In2SnPb (I-4m2) (+1% strain applied along the [010] axis) was studied in SOGGA, where its density of states within about 0.2 eV of the Fermi level equals 0.528 states/eV per atom, its energy relative to the unstrained cell equals 0.178 meV/atom and its uniaxial stress, positive in tension equals 0.239 GPa.
W8Al3C (P422) was studied in PET-OMat-S (machine-learned potential) (remark: without LO-TO splitting), where its top optical phonon equals 562 cm⁻¹.
Hg3Ga3Te2SeI3 (P31m) was studied in rVV10, where its mean electron mass equals 0.13 electron masses.
Ba2BiNbO6 (C2/m) was studied in TASK (remark: doubtful), where its mean electron mass equals 0.57 electron masses.